Computed values

When the (11-20) surface of Hg2Zn3S4Se [R3m] (5.9 Å film) is calculated with HSE, the theoretical band gap is 2.6 eV.
When Ti2HfN3 [#139] is calculated with MACE-MPA-0 (machine-learned potential), the bulk modulus is 257 GPa.
When the point defect H_i[0] in Ge9Si [#160] (40-atom simulation cell, Si-rich chemical potentials) is calculated with r²SCAN (remark: doubtful: it includes the strain energy of another functional's geometry), the defect formation energy is 1.6 eV.
We ran revTPSS on In3As2Sb [#1] and found that its theoretical gap between filled and empty levels is 0.019 eV.
We ran r2SCAN+D3(BJ)+SOC on the point defect Sb_S (site 4 of 6) in MoTiPdS6 [#8] (1/18 substitution) (remark: doubtful: it includes the strain energy of another functional's geometry) and found that its substitution energy is 0.9 eV.
We ran MACE-MPA-0 (machine-learned potential) on ZnMg3O4 [#221] and found that its bulk modulus is 157 GPa.
We ran PBEsol+D3(BJ) on Al3BN4 [#215] (remark: doubtful: it includes the strain energy of another functional's geometry) and found that its energy of mixing from BN and AlN in the F-43m structure is 214.5 meV/atom.
We ran WC on the point defect P_Si (site 3 of 15) in GeSi15 [#8] (1/45 substitution) (remark: doubtful: it includes the strain energy of another functional's geometry) and found that its substitution energy is 0.2 eV.
When a two-dimensional crystal of TiHfN2Cl2 [#11] (layer count 2) is calculated with PBE+D3(BJ), the electron affinity is 5.2 eV.
We ran GGA-PBEsol on VTaO4 [F222] and found that its theoretical band gap is 0.0 eV.
When the point defect Te_Ga[0] (site 3 of 3) in a sheet of gallium telluride (supercell size: 36 atoms) is calculated with HSE03 (remark: doubtful), the theoretical widest gap near the Fermi level is 0.792 eV.
We ran SCC-DFTB (tight binding) on the (001) surface of β-tin Si [I41/amd] (12.4 Å film) and found that its density of states within about 0.2 eV of the Fermi level is 0.452 states/eV per atom.